Calculated properties

LiCuMgSe2 [P3m1], (01-11) surface by r²SCAN -> surface energy per unit area 0.35 J m-2